bare W(110) surface, reaction [CH3O3S]* + Hf(NMe2)4 → NMe2* + [CH3O3S]Hf(NMe2)3* (Hf(NMe2)4 = tetrakis(dimethylamido)hafnium) at a full inhibitor layer of methanesulfonic acid (bound by MeSO3H → CH3SO3* + ½ H2; 6.1 per nm²), less one molecule per cell,, 1.48 nm² cell, gas at 10 Pa / transition-state theory on rev-vdW-DF2//r2SCAN+rVV10 (remark: not checked against measurements; a lower path may exist; an unconfirmed saddle; its electronic state is in doubt; with estimated vibrations) / log10 of the first-order rate constant for reaction of the adsorbed species, in s⁻¹, at 250 °C -13.9
a-Si3N4 with an areal density of 4.3 per nm² for NH2 and 4.3 per nm² for NH, reaction N-[C3H7Cl2Si]* + Ru(EtCp)2 → N-Ru(EtCp)* + [C3H7Cl2Si]EtCp (Ru(EtCp)2 = bis(ethylcyclopentadienyl)ruthenium) at a full inhibitor layer of trichloro(propyl)silane (bound by Si(nPr)Cl3 + H* → SiC3H7Cl2* + HCl; 2.6 per nm²), less one molecule per cell,, 1.16 nm² cell, gas at 10 Pa / transition-state theory on HSE06-D3(BJ)//r2SCAN+rVV10 (remark: not checked against measurements; a spectator ligand has slipped on or left its metal; from a constrained structure, not a true saddle; its edge-sharing tetrahedra may be unusually reactive; one patch of a glass that a learned potential made; the slab has a lower form; with estimated vibrations) / log10 of the first-order rate constant for reaction of the adsorbed species, in s⁻¹, at 250 °C -24.8
methyl-terminated amorphous SiO2 with residual OH (2.8 Si-CH3 and 1.4 OH per nm²), a model of SiOCH, reaction O-H* + Hf(MeCp)2Me2 → O-Hf(MeCp)Me2* + MeCpH (Hf(MeCp)2Me2 = dimethylbis(methylcyclopentadienyl)hafnium), 1.45 nm² cell, gas at 10 Pa / transition-state theory on rev-vdW-DF2//r2SCAN+rVV10 (remark: this method missed its lab check on sticking probabilities; one patch of a glass that a learned potential made; the slab may have a lower form; with estimated vibrations) / log10 of the first-order rate constant for reaction of the adsorbed species, in s⁻¹, at 250 °C -0.5
bare Ru(0001), reaction [C6H15O3Si]* + Hf(NEtMe)4 → NEtMe* + [C6H15O3Si]Hf(NEtMe)3* (Hf(NEtMe)4 = tetrakis(ethylmethylamido)hafnium) at a full inhibitor layer of trimethoxy(propyl)silane (bound by Si(nPr)(OMe)3 → SiC6H15O3* + ½ H2; 1.9 per nm²), 1.57 nm² cell, gas at 10 Pa / transition-state theory on rev-vdW-DF2//r2SCAN+rVV10 (remark: not checked against measurements; with estimated vibrations) / log10 of the first-order rate constant for reaction of the adsorbed species, in s⁻¹, at 250 °C -16.8
amorphous Al2O3 surface bearing 7.2 OH groups per nm², reaction O-H* + Ru(EtCp)2 → O-Ru(EtCp)* + EtCpH (Ru(EtCp)2 = bis(ethylcyclopentadienyl)ruthenium) at a full inhibitor layer of butylphosphonic acid (bound by BuPO3H2 + OH* → PC4H10O3* + H2O; 5.4 per nm²), less one molecule per cell,, 1.11 nm² cell, gas at 10 Pa / transition-state theory on rev-vdW-DF2//r2SCAN+rVV10 (remark: not checked against measurements; a structure isn't fully relaxed; from a constrained structure, not a true saddle; one patch of a glass that a learned potential made; the reference layer relaxed to a lower form; the slab has a lower form; with estimated vibrations) / log10 of the first-order rate constant for reaction of the adsorbed species, in s⁻¹, at 250 °C -51.0
amorphous HfO2 with 6.7 OH per nm², reaction O-H* + HfCp2Cl2 → O-Hf(C5H5)Cl2* + CpH (HfCp2Cl2 = dichlorobis(cyclopentadienyl)hafnium) at a full inhibitor layer of acetylacetone (enol) (bound by Hacac + OH* → C5H7O2* + H2O; 3.3 per nm²), less one molecule per cell,, 1.19 nm² cell, gas at 10 Pa / transition-state theory on HSE06-D3(BJ)//r2SCAN+rVV10 (remark: not checked against measurements; from a constrained structure, not a true saddle; one patch of a glass that a learned potential made; with estimated vibrations) / log10 of the first-order rate constant for reaction of the adsorbed species, in s⁻¹, at 250 °C -13.7